Formula, Functional, Remark, log10 of the rate constant of the forward reaction in s⁻¹ at 200 °C, log10 of the rate constant of the forward reaction in s⁻¹ at 300 °C, log10 of the rate constant of the forward reaction in s⁻¹ at 400 °C, "Common logarithm of the rate constant of the back reaction in s⁻¹ per site, at 300 °C and unit coverages"
the reaction CCH2CH2C* → CCH2CHC* + H* on Ir(211), harmonic transition-state theory on r2SCAN+rVV10//rev-vdW-DF2, the same calculation in rev-vdW-DF2 missed its lab check on barriers, 4.9, 6.4, 7.4, 3.6